Computed values

Mg3Zn2O5 in I4/mmm, no. 139 by DFT (PBEsol) -> harmonic average of the effective mass of holes over crystal directions 0.842 m_0
L12 Fe3Au by DFT (PBEsol) -> ΔHf 0.14 eV per atom
PbTiN2 in R-3m by DFT (PBE) -> V/N 13.3 Å³ per atom
Ti3Mo in Fm-3m, no. 225 by DFT (PBE) -> density of states N(E) averaged over approximately EF ± 0.2 eV 1.736 states/eV per atom, mean carrier speed at the Fermi energy 3.146 10⁵ m/s, spin polarization P close to the Fermi level 11.80 %, largest on-site spin moment 0.839 μ_B
Sr3Hf2ZrO9 in P4/mmm, +1.5% biaxial strain in the (001) plane by r2SCAN meta-GGA -> effective mass of electrons 0.55 m_0
K3Li3PAs in R3m, no. 160, (0001) plane strained biaxially by +0.8% by PET-MAD-S 1.6 (machine-learned potential) -> V/N 27.7 Å³ per atom
WCo2 in I4/mmm, no. 139 by r2SCAN meta-GGA (remark: doubtful) -> total magnetic moment per atom 0.74 μ_B/atom
InAl2As3 in P3m1, no. 156 by MACE-MPA-0 (machine-learned potential) -> bulk modulus B0 67 GPa
Li2ZnCdP2 in P-4m2, no. 115, +2% uniaxial deformation along [100] by DFT (PBE) -> lowest optical-branch frequency at the BZ center (negative for an imaginary mode) 81.94 cm-1
BiSbSeTe2, 2D sheet by r2SCAN meta-GGA -> ΔHf -0.25 eV per atom
Mn2NiMgAl4 in Pmmm, no. 47 by PET-OMat-S (machine-learned potential) -> ΔHf -0.23 eV per atom
Ba2SbF in P4/mmm by r2SCAN meta-GGA -> calculated energy gap 0.00 eV